Computed values

half-Heusler HfCoSb (space group F-43m) was studied in r²SCAN, where its specific heat cv at 298 K equals 0.195 J g⁻¹ K⁻¹.
Ca2NbVO6 (space group P-1) was studied in HSE06, where its clamped-ion dielectric permittivity ε(∞) equals 4.82, its refraction index equals 2.20, its birefringence δ equals 0.040, its electronic zero-frequency reflectivity R(0) equals 0.140 and its electronic contribution to the polarizability equals 15.7 Å³ per formula unit.
Within r2SCAN + spin-orbit coupling, electrons in NaZn2(HPO4)(PO4) (space group P-1) is found to have a thermopower at 900 K for a doping level of 1e+18 cm⁻³ of -551 uV/K, a thermopower at 900 K for a doping level of 1e+19 cm⁻³ of -354 uV/K and a thermopower at 900 K for a doping level of 1e+20 cm⁻³ of -170 uV/K.
Within r2SCAN+rVV10, NaBC6H3F5 (space group P21) (remark: without LO-TO splitting) is found to have a highest phonon wavenumber at q = 0 (without LO–TO splitting) of 2413 cm⁻¹.